According to r2SCAN, TiLi₂K₂Se₄ (space group P2/c) has a density of 3.20 g/cm³, an energy above competing phases of -21 meV/atom and a cohesive energy of 3.65 eV/atom. According to PBEsol, Cd₅Ba (space group P6/mmm) has a density of 7.64 g/cm³ and a states at Fermi level of 0.43 per eV per atom. At the r2SCAN level, ZrSc₂N₃ (space group P-3m1) shows a density of 5.33 g/cm³, a cohesive energy of 6.82 eV/atom and a states at Fermi level of 0.164 per eV per atom. At the r2SCAN+rVV10 level, dimercury sulfate (Hg₂SO₄) (space group P2/c) shows a density of 7.20 g/cm³, an energy above competing phases of -59 meV/atom and a cohesive energy of 3.36 eV/atom.